Computed values

- NaOsP₂O₈ (#12): r2SCAN shifted to the HSE06 gap calculated onset above band gap 0.01 eV, onset of direct absorption at 10 per μm 2.89 eV, direct absorption at 589 nm 0.00 per μm, efficiency of an ideal solar cell 0.5 μm thick by direct absorption 14.6 %
- Ge₃As₂P (#12): r2SCAN+rVV10 shifted to the HSE06 gap calculated onset above band gap 0.40 eV, onset of direct absorption at 10 per μm 2.30 eV, direct absorption at 589 nm 7.6 per μm, efficiency of an ideal solar cell 0.5 μm thick by direct absorption 23.6 %
- NbVMoO6 (C2/c): r2SCAN+U shifted to the HSE06 gap calculated onset above band gap 0.38 eV, onset of direct absorption at 10 per μm 1.55 eV, direct absorption at 589 nm 19 per μm, efficiency of an ideal solar cell 0.5 μm thick by direct absorption 19.9 %
- NpPb₂LiTe₄ (#10): r2SCAN+rVV10 shifted to the HSE06 gap calculated onset above band gap 0.16 eV, onset of direct absorption at 10 per μm 2.15 eV, direct absorption at 589 nm 8.6 per μm, efficiency of an ideal solar cell 0.5 μm thick by direct absorption 28.5 %
- C₁₀H₁₅As₅Cu₂FeI₂ (#2): r2SCAN+rVV10 shifted to the HSE06 gap calculated onset above band gap 0.13 eV, onset of direct absorption at 10 per μm 2.92 eV, direct absorption at 589 nm 0.00 per μm, efficiency of an ideal solar cell 0.5 μm thick by direct absorption 8.9 %
- Bi₃Mg₄K (#123): r2SCAN+rVV10 shifted to the HSE06 gap calculated onset above band gap 0.41 eV, onset of direct absorption at 10 per μm 2.08 eV, direct absorption at 589 nm 11 per μm, efficiency of an ideal solar cell 0.5 μm thick by direct absorption 20.2 %
- Cm₄VO₄Se₄ (#12): r2SCAN shifted to the HSE06 gap calculated onset above band gap 0.07 eV, onset of direct absorption at 10 per μm 2.01 eV, direct absorption at 589 nm 7.4 per μm, efficiency of an ideal solar cell 0.5 μm thick by direct absorption 24.1 %
- NaLuTe2 (R-3m): r2SCAN shifted to the HSE06 gap with spin–orbit coupling calculated onset above band gap 1.28 eV, onset of direct absorption at 10 per μm 3.05 eV, direct absorption at 589 nm 0.00 per μm, efficiency of an ideal solar cell 0.5 μm thick by direct absorption 3.0 %
- FrK2Ga9 (I-4m2): r2SCAN shifted to the HSE06 gap calculated onset above band gap 0.25 eV, onset of direct absorption at 10 per μm 0.75 eV, direct absorption at 589 nm 68 per μm, efficiency of an ideal solar cell 0.5 μm thick by direct absorption 7.4 %
- MnSr₂Te₃ (#62): r2SCAN+rVV10 shifted to the HSE06 gap calculated onset above band gap 0.39 eV, onset of direct absorption at 10 per μm 3.00 eV, direct absorption at 589 nm 0.00 per μm, efficiency of an ideal solar cell 0.5 μm thick by direct absorption 10.7 %
- BaNa₂GeTe₄ (#121): r2SCAN+rVV10 shifted to the HSE06 gap calculated onset above band gap 1.12 eV, onset of direct absorption at 10 per μm 2.47 eV, direct absorption at 589 nm 2.0 per μm, efficiency of an ideal solar cell 0.5 μm thick by direct absorption 9.2 %
- Cs₄Ge₃Br₁₀ (#139): r2SCAN+rVV10 shifted to the HSE06 gap calculated onset above band gap 0.00 eV, onset of direct absorption at 10 per μm 2.13 eV, direct absorption at 589 nm 9.9 per μm, efficiency of an ideal solar cell 0.5 μm thick by direct absorption 32.5 %
- iron thiosilicate (Fe₂SiS₄) (#62): r2SCAN shifted to the HSE06 gap calculated onset above band gap 0.06 eV, onset of direct absorption at 10 per μm 2.74 eV, direct absorption at 589 nm 0.00 per μm, efficiency of an ideal solar cell 0.5 μm thick by direct absorption 15.5 %
- InRb₃Sb₂ (#72): r2SCAN+rVV10 shifted to the HSE06 gap calculated onset above band gap 0.17 eV, onset of direct absorption at 10 per μm 1.75 eV, direct absorption at 589 nm 13 per μm, efficiency of an ideal solar cell 0.5 μm thick by direct absorption 28.0 %
- PaCrS₄ (#15): r2SCAN shifted to the HSE06 gap calculated onset above band gap 0.20 eV, onset of direct absorption at 10 per μm 2.74 eV, direct absorption at 589 nm 0.00 per μm, efficiency of an ideal solar cell 0.5 μm thick by direct absorption 15.3 %
- Cd₃NaRbS₄ (#8): r2SCAN+rVV10 shifted to the HSE06 gap calculated onset above band gap 0.21 eV, onset of direct absorption at 10 per μm 3.49 eV, direct absorption at 589 nm 0.00 per μm, efficiency of an ideal solar cell 0.5 μm thick by direct absorption 11.6 %
- SnSeS (#12): r2SCAN+rVV10 shifted to the HSE06 gap calculated onset above band gap 0.78 eV, onset of direct absorption at 10 per μm 3.03 eV, direct absorption at 589 nm 1.4 per μm, efficiency of an ideal solar cell 0.5 μm thick by direct absorption 14.7 %
- Ba₂SiTe₂Se₂ (#11): r2SCAN+rVV10 shifted to the HSE06 gap calculated onset above band gap 0.48 eV, onset of direct absorption at 10 per μm 3.15 eV, direct absorption at 589 nm 0.00 per μm, efficiency of an ideal solar cell 0.5 μm thick by direct absorption 7.2 %
- BiAgK₂ (#63): r2SCAN shifted to the HSE06 gap with spin–orbit coupling calculated onset above band gap 0.30 eV, onset of direct absorption at 10 per μm 1.78 eV, direct absorption at 589 nm 31 per μm, efficiency of an ideal solar cell 0.5 μm thick by direct absorption 24.2 %
- BiMg₂BaSb (#156): r2SCAN+rVV10 shifted to the HSE06 gap calculated onset above band gap 0.43 eV, onset of direct absorption at 10 per μm 2.03 eV, direct absorption at 589 nm 17 per μm, efficiency of an ideal solar cell 0.5 μm thick by direct absorption 20.3 %
- Hg3VO2F6 (C2/m): r2SCAN+U+rVV10 shifted to the HSE06 gap calculated onset above band gap 0.51 eV, onset of direct absorption at 10 per μm 4.93 eV, direct absorption at 589 nm 0.00 per μm, efficiency of an ideal solar cell 0.5 μm thick by direct absorption 3.1 %
- Ag₂AcO₄ (#15): r2SCAN shifted to the HSE06 gap calculated onset above band gap 0.12 eV, onset of direct absorption at 10 per μm 1.68 eV, direct absorption at 589 nm 18 per μm, efficiency of an ideal solar cell 0.5 μm thick by direct absorption 26.4 %
- RuK₂Te₃O₁₂ (#166): r2SCAN shifted to the HSE06 gap calculated onset above band gap 0.06 eV, onset of direct absorption at 10 per μm 3.01 eV, direct absorption at 589 nm 0.00 per μm, efficiency of an ideal solar cell 0.5 μm thick by direct absorption 9.4 %
- IrSF (P3m1): r2SCAN shifted to the HSE06 gap with spin–orbit coupling calculated onset above band gap 0.68 eV, onset of direct absorption at 10 per μm 2.83 eV, direct absorption at 589 nm 0.00 per μm, efficiency of an ideal solar cell 0.5 μm thick by direct absorption 6.7 %
- UCa₂Tl₂S₆ (#12): r2SCAN+rVV10 shifted to the HSE06 gap calculated onset above band gap 0.45 eV, onset of direct absorption at 10 per μm 2.97 eV, direct absorption at 589 nm 0.00 per μm, efficiency of an ideal solar cell 0.5 μm thick by direct absorption 9.3 %
- VRbFrS₃ (#12): r2SCAN+rVV10 shifted to the HSE06 gap calculated onset above band gap 0.12 eV, onset of direct absorption at 10 per μm 3.51 eV, direct absorption at 589 nm 0.00 per μm, efficiency of an ideal solar cell 0.5 μm thick by direct absorption 13.0 %
- MoAgKBr₆ (#15): r2SCAN+U+rVV10 shifted to the HSE06 gap calculated onset above band gap 0.11 eV, onset of direct absorption at 10 per μm 1.24 eV, direct absorption at 589 nm 10 per μm, efficiency of an ideal solar cell 0.5 μm thick by direct absorption 18.3 %
- LiLaCe2N4 (Cmcm): r2SCAN shifted to the HSE06 gap calculated onset above band gap 0.48 eV, onset of direct absorption at 10 per μm 2.52 eV, direct absorption at 589 nm 0.15 per μm, efficiency of an ideal solar cell 0.5 μm thick by direct absorption 13.8 %
- Sr2Ir(OH)8 (P21/c): r2SCAN shifted to the HSE06 gap calculated onset above band gap 0.02 eV, onset of direct absorption at 10 per μm 4.28 eV, direct absorption at 589 nm 0.00 per μm, efficiency of an ideal solar cell 0.5 μm thick by direct absorption 7.0 %
- CeCsS₃ (#12): r2SCAN+rVV10 shifted to the HSE06 gap calculated onset above band gap 0.12 eV, onset of direct absorption at 10 per μm 1.50 eV, direct absorption at 589 nm 13 per μm, efficiency of an ideal solar cell 0.5 μm thick by direct absorption 29.9 %
- LaMn2SiN (Cmcm): r2SCAN shifted to the HSE06 gap calculated onset above band gap 0.04 eV, onset of direct absorption at 10 per μm 0.83 eV, direct absorption at 589 nm 54 per μm, efficiency of an ideal solar cell 0.5 μm thick by direct absorption 0.4 %
- AlInCu₂Se₄ (#82): r2SCAN shifted to the HSE06 gap calculated onset above band gap 0.03 eV, onset of direct absorption at 10 per μm 2.57 eV, direct absorption at 589 nm 5.7 per μm, efficiency of an ideal solar cell 0.5 μm thick by direct absorption 30.9 %